{"formula": "monoclinic Hf₈C₂N₃", "sg": "C2/m", "case": "(0 0 1) slab", "xc": "r2SCAN meta-GGA", "work function [eV]": 3.86}
{"formula": "monoclinic CoNi₃Si₄", "sg": "P2₁/m", "case": "(0 1 2) slab, nonmagnetic calculation", "xc": "RPBE", "work function [eV]": 4.50}
{"formula": "C11b NbSi₂", "sg": "I4/mmm", "case": "(1 0 3) slab", "xc": "r2SCAN meta-GGA", "work function [eV]": 4.39, "experimental value": "NbSi2 (P6222): work function = 4.2 eV"}
{"formula": "tetragonal ordered Ta₀.₈₇₅Nb₀.₁₂₅", "sg": "I4/mmm", "case": "(1 1 6) slab", "xc": "r2SCAN meta-GGA", "work function [eV]": 4.37}
{"formula": "tetragonal BiSc₂O₂", "sg": "I4/mmm", "case": "(1 0 2) slab", "xc": "DFT (PBEsol)", "work function [eV]": 3.66}
{"formula": "orthorhombic TaTe₃", "sg": "Cmcm", "case": "(0 1 0) slab", "xc": "vdW-DF-cx", "work function [eV]": 4.91}
{"formula": "Ti3B2", "sg": "P4/mbm", "case": "(301) surface", "xc": "r2SCAN meta-GGA", "work function [eV]": 3.71}
{"formula": "hexagonal YZnAl", "sg": "P6₃/mmc", "case": "(101̄2) slab", "xc": "r2SCAN meta-GGA", "work function [eV]": 3.45}
{"formula": "rhombohedral Zr₄O", "sg": "R3̄", "case": "(21̄1̄6) slab", "xc": "r2SCAN+rVV10", "work function [eV]": 3.81}
{"formula": "B82-Zr2Al", "sg": "P63/mmc", "case": "(11-20) surface", "xc": "r2SCAN meta-GGA", "work function [eV]": 4.14}
{"formula": "tetragonal Fe₄Ni₃", "sg": "I4/mmm", "case": "(1 0 7) slab", "xc": "r2SCAN meta-GGA", "work function [eV]": 4.86}
{"formula": "tetragonal Ti₅FeSb₂", "sg": "I4/mcm", "case": "(1 1 0) slab", "xc": "r2SCAN meta-GGA", "work function [eV]": 4.09}
{"formula": "WCr2", "sg": "I4/mmm", "case": "(103) surface", "xc": "r2SCAN meta-GGA", "work function [eV]": 4.92}
{"formula": "tetragonal CePt₂Be₂N", "sg": "I4/mmm", "case": "(1 1 2) slab", "xc": "DFT (PBEsol)", "work function [eV]": 4.15}
{"formula": "β-Rh₂As", "case": "(0 0 1) slab", "xc": "r2SCAN meta-GGA", "work function [eV]": 4.73}
{"formula": "B-phase VO₂", "case": "(4 0 1̄) slab", "xc": "r2SCAN+U+rVV10", "work function [eV]": 5.21, "experimental value": "VO2 (P21/c): work function = 4.81 eV"}
{"formula": "tetragonal GdCuSb₂", "sg": "P4/nmm", "case": "(1 1 3) slab", "xc": "r2SCAN meta-GGA", "work function [eV]": 4.11}
{"formula": "orthorhombic PaZr₂", "sg": "Cmcm", "case": "(1 5 1) slab", "xc": "r2SCAN+rVV10", "work function [eV]": 3.45}
{"formula": "orthorhombic Sc₃CoC₄", "sg": "Immm", "case": "(1 0 0) slab", "xc": "r2SCAN meta-GGA", "work function [eV]": 3.67}
{"formula": "orthorhombic La₂AuSi₃", "sg": "Fmmm", "case": "(0 1 2) slab", "xc": "r2SCAN meta-GGA", "work function [eV]": 3.50}
{"formula": "tetragonal Hf₂Ga", "sg": "I4/mcm", "case": "(2 1 1) slab", "xc": "r2SCAN meta-GGA", "work function [eV]": 4.21}
{"formula": "monoclinic CaRh₃", "sg": "C2/m", "case": "(1 1 0) slab", "xc": "r2SCAN meta-GGA", "work function [eV]": 3.05}
{"formula": "tetragonal TiTa₈", "sg": "I4/mmm", "case": "(3 0 1) slab", "xc": "DFT (PBEsol)", "work function [eV]": 4.81}
{"formula": "Ti3CuN", "sg": "Cmcm", "case": "(150) surface", "xc": "r2SCAN meta-GGA", "work function [eV]": 3.57}
{"formula": "rhombohedral ZrNbC₂", "sg": "R3̄m", "case": "(101̄4) slab", "xc": "r2SCAN meta-GGA", "work function [eV]": 3.53}
{"formula": "Y2AlH2", "sg": "I4/mmm", "case": "(102) surface", "xc": "r2SCAN meta-GGA", "work function [eV]": 3.46}
{"formula": "CaNi2SiP", "sg": "P4/nmm", "case": "(101) surface, no spin", "xc": "r2SCAN meta-GGA", "work function [eV]": 2.95}
{"formula": "tetragonal UFeGa₅", "sg": "P4/mmm", "case": "(0 0 1) slab", "xc": "r2SCAN meta-GGA", "work function [eV]": 4.07}
{"formula": "orthorhombic Mn₃Fe", "sg": "Pmmm", "case": "(1 0 2) slab", "xc": "r2SCAN meta-GGA", "work function [eV]": 4.29}
{"formula": "Y5Si4", "sg": "P21/c", "case": "(100) surface", "xc": "r2SCAN meta-GGA", "work function [eV]": 4.53}
{"formula": "monoclinic Tb₂Ir₂In", "sg": "C2/c", "case": "(1 0 1) slab", "xc": "r2SCAN meta-GGA", "work function [eV]": 3.68}
{"formula": "tetragonal PtO", "sg": "P4₂/mmc", "case": "(1 1 0) slab", "xc": "r2SCAN meta-GGA", "work function [eV]": 6.19}